HSE06 gives the (100) surface of SrMgB2O5 (P21/c) (ending in O over O and SrB, from the bulk band edges) an ionization potential of 7.21 eV.

r2SCAN+rVV10 predicts that the (210) AlGaSrTe4 surface (No. 125) (terminated by Te over Te, Te, SrGaAl and Te, from the bulk band edges) has an ionization potential of 5.61 eV.

r2SCAN gives the (11-1) surface of Be2Si2As3P (C2) (ending in BeAs over SiAs, from the bulk band edges) an ionization potential of 5.41 eV.

HSE06 gives the (110) Ag2Al2S3Te surface (No. 5) (terminated by S over Al, from the bulk band edges) an ionization potential of 6.56 eV.

HSE06 predicts that the (001) AsBiN surface (No. 8) (terminated by N over N, from the bulk band edges) has an ionization potential of 3.83 eV.

r2SCAN gives the (100) surface of BiZn2VO6 (P-1) (ending in O over O and O, from the bulk band edges) an ionization potential of 6.58 eV.

HSE06 gives the (010) Br4Cs2Zn surface (No. 62) (terminated by Br over Cs2ZnBr2, from the bulk band edges) an ionization potential of 7.28 eV.

HSE06 gives the (010) CoMnO12V4 surface (No. 1) (terminated by O (out of VO) over V (out of VO) and O, from the bulk band edges) an ionization potential of 8.26 eV.

r2SCAN gives the (10-2) surface of SrMgP3O2N5 (P21/c) (ending in PN over O, from the bulk band edges) an ionization potential of 5.65 eV.

HSE06 gives the (101) surface of LaCuOTe (P4/nmm) (ending in La over CuO, from the bulk band edges) an ionization potential of 3.18 eV.

r2SCAN+rVV10 gives the (010) Br5Cs3Hg surface (No. 62) (terminated by Cs over Br, from the bulk band edges) an ionization potential of 4.96 eV.

r2SCAN+U gives the (011) CuNi2O8P2 surface (No. 14) (terminated by Ni over half a layer of O and O, from the bulk band edges) an ionization potential of 6.52 eV.

HSE06 predicts that the (010) CaO4V2 surface (No. 14) (terminated by O over O and Ca, from the bulk band edges) has an ionization potential of 5.18 eV.

r2SCAN gives the (101) As4BeCdSi2 surface (No. 82) (terminated by As over Be, from the bulk band edges) an ionization potential of 5.23 eV.

r2SCAN gives the (001) Ca3O8V2 surface (No. 12) (terminated by Ca over 3 O, from the bulk band edges) an ionization potential of 4.56 eV.

HSE06 gives the (110) surface of Ni3Sb4O6F6 (I-43m) (ending in half a plane of Ni2F2 over Sb, from the bulk band edges) an ionization potential of 6.79 eV.